First-principles data

HSE06@PBE gives GeO4Sn in #13 a calculated bandgap of 2.87 eV. DFT-PBE predicts that Al4Co3Rh in #229 ((110) in-plane biaxial strain of -0.75%) has a calculated bandgap of 0.00 eV. mBJ gives Cu2GaO4Sc in #164 (with the lattice vectors of ScCu2InO4) a calculated bandgap of 0.87 eV. mBJ predicts that HfO4Zr in #7 (at 10 gigapascals) has a calculated bandgap of 5.49 eV. r²SCAN+rVV10 predicts that PdPt3Si4 in #6 (+2% [100] uniaxial strain) has a calculated bandgap of 0.00 eV. DFT-PBE predicts that GeMo in #198 ((001) in-plane biaxial strain of +1%) has a calculated bandgap of 0.00 eV. HSE06@PBE gives SiGeO4 in Cmmm (+3% uniaxial strain along [001]) a calculated bandgap of 4.29 eV. vdW-DF-cx gives GaO3Sc in #155 (under biaxial strain of +2.4% in the (0001) plane, other dimensions fixed) a calculated bandgap of 3.21 eV.